At the r2SCAN level, Pt2AuZn3 [P4/mmm] (at a pressure of 1.5 GPa) (remark: without LO-TO splitting) shows a top zone-centre optical mode of 211 cm-1.
At the MACE-MPA-0 (machine-learned potential) level, Cs2ZnF5 [P4/mmm] (remark: without LO-TO splitting) shows a top zone-centre optical mode of 445 cm-1.
At the PBEsol level, KMg2Cd2As3 [R-3m] (remark: without LO-TO splitting) shows a top zone-centre optical mode of 331 cm-1.
At the EAM (force field) level, ZrCoNi4 [F-43m] (at a pressure of 2.5 GPa) (remark: without LO-TO splitting) shows a top zone-centre optical mode of 453 cm-1.
At the r2SCAN level, ordered Cd0.6Hg0.4S0.8Te0.2 [Imm2] (at a pressure of 1 GPa) (remark: without LO-TO splitting) shows a top zone-centre optical mode of 274 cm-1.
At the r2SCAN level, Li5BiF8 [C2/m] (remark: without LO-TO splitting) shows a top zone-centre optical mode of 519 cm-1.
According to LDA, KTlS [P21/m] (remark: without LO-TO splitting) has a top zone-centre optical mode of 215 cm-1.
According to HSE06+D3, OF2 [I41/amd] (at 0.5 GPa) (remark: without LO-TO splitting) has a top zone-centre optical mode of 1062 cm-1.
According to PET-OMat-S (machine-learned potential), KNa2Au3SbP [R3m] ((0001)-plane biaxial strain: +1.6%) (remark: without LO-TO splitting) has a top zone-centre optical mode of 320 cm-1.
According to PBEsol, TiPdGe [Pnma] (remark: without LO-TO splitting) has a top zone-centre optical mode of 287 cm-1.
According to HSE06, SrPdSb [P-6m2] (+1% uniaxial deformation along [1-100]) (remark: without LO-TO splitting) has a top zone-centre optical mode of 196 cm-1.
According to r2SCAN, RbAlSi [P-6m2] (in the unit cell of CsAlSi) (remark: without LO-TO splitting) has a top zone-centre optical mode of 438 cm-1.